Computed values

Ag1 Mo1 Ni1 Rh1 in P4mm was studied in HSE06 (remark: doubtful: it includes the strain energy of another functional's geometry), where its heat of formation equals 0.3 eV per atom.

Within PET-OMAD-S (machine-learned potential), Ta8 Zn1 in I4/mmm is found to have a bulk modulus B0 of 179 GPa.

Within PBEsol, CsTlLi2Br4 in I-42m (remark: without LO-TO splitting) is found to have a top zone-centre optical mode of 254 cm⁻¹.

ZrV2Se4Te2 in P3m1 (spins ferromagnetic) was studied in HSE06, where its largest on-site spin moment equals 1.804 μB.